Simulation summary

Crystal & Space group & Method & Average volume per atom [Å³ per atom] \\
\hline
Li3LaP2 & P-3m1 & r2SCAN & 18 \\
MgAgSn & F-43m & PBE & 23 \\